Simulation summary

| Crystal | Symmetry | Theory | Volume per atom [A^3/atom] |
|---|---|---|---|
| Al3 Ba2 Ca3 Ge4 | P-62m, no. 189 | r2SCAN | 28 |
| As1 F2 O1 Sb1 Sr2 Ti2 | I4mm, no. 107 | r2SCAN | 19 |